GeTiO2Se [Pmm2] / DFT (PBEsol) / E_form: -1.5 eV per atom
Na2Li2TeSe3 [P3m1], pressurized to 1.5 GPa / r2SCAN meta-GGA / volume: 23 A^3/atom
SrNi2Ge2 [I4/mmm] / rSCAN (remark: doubtful: it includes the strain energy of another functional's geometry) / E_form: -0.5 eV per atom
Ba2SrTi3O9 [Cmmm] / r2SCAN meta-GGA / computed lowest direct bandgap: 2.387 eV